Q: What does rev-vdW-DF2//r2SCAN+rVV10 give for the reaction Mo(PhEt)2 → C16H19Mo* + H* (by C-H scission; Mo(PhEt)2 = bis(ethylbenzene)molybdenum) on bare Mo(110) slab (1.12 nm² of surface per supercell) (remark: not checked against measurements; a structure isn't fully relaxed)?
A: The reaction energy (from the separated reactants to the adsorbed products, with the surface annealed) is -4.47 eV.

Q: What does optB88-vdW//rev-vdW-DF2 give for the elementary step CH2CH* + * → CH2C* + H* on Ru(0001) (remark: not checked against measurements)?
A: The reaction energy (each species adsorbed separately) is -0.50 eV.